Calculated properties

B9Pt2Ti4 [P3m1] / PBEsol / computed band gap E_g: 0.00 eV
BSF [P-3m1] / HSE06 / computed direct gap E_g^dir: 5.78 eV
O13Sn3Ta2Zn2 [P-1], (103)-oriented surface / r2SCAN / surface energy per unit area: 1.04 J m⁻²
luzonite-type In0.75Ga0.25As [P-43m] / HSE06 / magnetization M: 0.00 μB per atom